DFT results

r2SCAN+rVV10 run on BaGaAlSe4 in P4/nbm, at 600 K finished: frequency below which heat is carried in 100 nm grains (50%) = 50 cm-1, frequency below which heat is carried in 100 nm grains (90%) = 144 cm-1
r2SCAN+rVV10 run on Cd2Sn2Sb3P in C2, at 300 K finished: frequency below which heat is carried in 100 nm grains (50%) = 40 cm-1, frequency below which heat is carried in 100 nm grains (90%) = 90 cm-1
r2SCAN+rVV10 run on La2OTe2 in No. 72, at 300 K finished: lattice thermal conductivity = 2.4 W/(m K), isotopically pure lattice thermal conductivity = 2.4 W/(m K), lattice thermal conductivity in 100 nm grains = 1.8 W/(m K), lattice thermal diffusivity = 1.7 mm²/s, isochoric heat capacity = 1.40 MJ/(m³ K), heat capacity weighted anharmonic linewidth percent of frequency = 2.5
r2SCAN and r2SCAN+rVV10 run on KTlBr4 in No. 52 finished: highest polar longitudinal frequency = 210 cm-1
DFT (r2SCAN) run on LiSr3As2H in No. 62 finished: highest polar longitudinal frequency = 918 cm-1
r2SCAN with spin–orbit coupling run on ZnInGaO4 (indium gallium zinc oxide) in No. 63, positive charge carriers (holes) finished: Seebeck coefficient at 300 K (doping 1e+18 per cm³) = 684 μV/K, Seebeck coefficient at 300 K (doping 1e+19 per cm³) = 486 μV/K, Seebeck coefficient at 300 K (doping 1e+20 per cm³) = 293 μV/K, Seebeck coefficient at 300 K (doping 1e+21 per cm³) = 126 μV/K
r2SCAN+rVV10 run on spinel Lu2MgSe4 finished: volume = 26 Å³ per atom
r2SCAN and HSE06 run on SrCu2F6 in No. 12 finished: static dielectric constant = 7